## orthorhombic Ba3Ga2N4 (Pnna, no. 52)
r2SCAN with the gap of HSE06, with independent particles results
extinction coefficient k of the film at 193 nm: 1.65
n (film, λ = 193 nm): 2.04

## trigonal BaSrMg4N4 (P-3m1, no. 164)
r2SCAN with the gap of HSE06, with independent particles results
extinction coefficient k of the film at 193 nm: 1.21
n (film, λ = 193 nm): 2.36

## cubic TlF (Fm-3m, no. 225)
r2SCAN with the gap of HSE06, with independent particles results
extinction coefficient k of the film at 193 nm: 1.07
n (film, λ = 193 nm): 2.14

## As3Se4 (C2/m)
r2SCAN+rVV10, with independent particles results
extinction coefficient k of the film at 193 nm: 1.38
n (film, λ = 193 nm): 0.89